Computed values

According to HSE06 on r²SCAN+rVV10 geometries, O-deficient, La-doped monoclinic Hf0.5Zr0.5O2 (P21/c), 6.25% of cation sites holding La and 1.56% of O sites empty for charge neutrality (polar-phase (001) in-plane lattice, ε∥ = -2%, this phase in its lowest-energy epitaxial orientation, single quasirandom Hf15Zr15La2O63 supercell) (remark: not checked against measurements) has a calculated band gap Eg (counting any defect levels) of 5.10 eV.

According to scalar-relativistic r²SCAN, an isolated neutral Sr–Ru atom pair (lowest-energy state found, zero impact parameter, as a function of c.m. collision energy) (remark: not checked against measurements) has a r_min at 1 eV of 1.827 Å, a r_min at 3 eV of 1.728 Å, a r_min at 10 eV of 1.562 Å, a r_min at 30 eV of 1.369 Å, a r_min at 100 eV of 1.127 Å and a r_min at 300 eV of 0.905 Å.

At the RPBE//rev-vdW-DF2 level, cyclo[CCCCHCHCH] adsorbed on Mo(321) (remark: the same calculation in rev-vdW-DF2 missed its lab check) shows a formation energy ΔEf with respect to gaseous CH4 and H2 of 7.46 eV.

According to transition-state theory on r²SCAN+rVV10, the etch step (*O)3SiCl + Cl2(g) → (*O)2SiCl2 + *OCl (Cl2 breaking the Si-O back bond) on single-silanol-terminated (101) surface of α-cristobalite SiO2 with a hydroxyl density of 4.9 nm⁻² (in-plane cell area of 1.63 nm²) (remark: this method missed its lab check on barriers; a lower path may exist) has a log10(r/s⁻¹) for barrier crossing per vacant site from the gas at 1 Torr and 25 °C of -41.8, a log10(r/s⁻¹) for barrier crossing per vacant site from the gas at 1 Torr and 250 °C of -23.1, a log10(r/s⁻¹) for barrier crossing per vacant site from the gas at 1 Torr and 600 °C of -13.1, a base-10 logarithm of the first-order rate constant in s⁻¹ for reaction of the adsorbed reactant at 25 °C of -37.9, a base-10 logarithm of the first-order rate constant in s⁻¹ for reaction of the adsorbed reactant at 250 °C of -16.8 and a base-10 logarithm of the first-order rate constant in s⁻¹ for reaction of the adsorbed reactant at 600 °C of -5.5.

At the r2SCAN meta-GGA level, a Zn atom (bonded to 4 O at 1.88 to 2.04 Å) in amorphous InGaZnO4 (quenched sample no. 1, free of defects) (remark: such values missed their lab check; a learned potential made the glass) shows a nuclear quadrupole coupling constant C_Q of ⁶⁷Zn of -19.2 MHz and an electric field gradient asymmetry parameter of 0.81.

At the r²SCAN with semicore states level, an O atom (bonded to 2 In and 1 Ga at 1.88 to 2.28 Å) in amorphous In-Ga oxide (In:Ga = 3:1) (defect-free, quenched sample 3) (remark: such values missed their lab check; a learned potential made the glass) shows a ¹⁷O C_Q of 3.85 MHz.

According to PBE0-D3(BJ)//ωB97X-D3(BJ), the reactant complex of the gas-phase protolysis WOCl4 + (CH3)3CNH2 → WO((CH3)3CNH)Cl3 + HCl (spin multiplicity 1) (remark: not checked against measurements) has an enthalpy change from the free reactants at 298 K of -98.3 kJ mol⁻¹.

According to r²SCAN+rVV10, B3-type GaN with Sc at 16.7% cation-site occupancy (zero external stress, random alloy modelled by one Ga40Sc8N48 SQS) (remark: not checked against measurements) has an energy relative to the wurtzite-type (B4) structure of 27.8 meV per formula unit.

At the PBE0-D3(BJ) level, gaseous [PbCl2]2 shows a magnitude of the dipole moment of 3.53 D, an orbital energy of the HOMO of -8.06 eV, a calculated ΔE_HOMO-LUMO of 5.77 eV, a ZPE correction to the electronic energy of 11.1 kJ mol⁻¹, a standard absolute molar entropy, 298 K of 459 J/(mol K) and a strongest IR band position (harmonic) of 202 1/cm.

At the transition-state theory on rev-vdW-DF2//r²SCAN+rVV10 level, the etch step (*Si)2SiF2 + HF(g) + NH3(g) → (*Si)SiF3 + *SiH + NH3(g) (HF breaking the Si-Si back bond, with NH3 as the proton's relay; once the site has reacted with 1 HF) on dimer-reconstructed Si(100)-(2×1) surface with each dimer atom capped by one H (cell area 1.18 nm²) (remark: r2SCAN+rVV10 missed its lab check on barriers) shows a log10 of the first-order rate constant in s⁻¹ for reaction of the adsorbed reactant at 25 °C of 2.1, a log10 of the first-order rate constant in s⁻¹ for reaction of the adsorbed reactant at 250 °C of 6.2 and a log10 of the first-order rate constant in s⁻¹ for reaction of the adsorbed reactant at 600 °C of 8.5.

At the PBEsol + Boltzmann transport level, Al-adsorbed hcp Ru(0001) surface with one Al adatom per surface cell (surface cell area 101 Å²) (remark: the same calculation in r2SCAN missed its lab check) shows a drift-momentum loss fraction 1 − p on electron scattering (specular = 0) of 0.321, a resistivity increase due to surface scattering times film thickness, per surface, for thick films of 2.31 μΩ cm nm, a diffuse scattering cross section per defect of 29.0 Å² and a Δ(ρt)/nd with nd in nm⁻² (clean surface as reference) of 2.09 μΩ cm nm.

According to PBE0-D3(BJ) on r²SCAN+rVV10 geometries, the reaction Ge-O + H2 → Ge-H + H-O of one molecule with one Ge-O bond in a-GeO2 (attack at the Ge of one GeO4 unit, 1.74 Å bond taken as typical, leaving O shared by 2 Ge with a bridging angle of 126°) (remark: the same calculation in r2SCAN+rVV10 missed its lab check on reaction energies; a learned potential made the glass; reducing the cations instead may be far more favourable) has a net reaction energy E_rxn (reference: molecule in vacuum and empty glass matrix, negative values favorable) of 0.18 eV.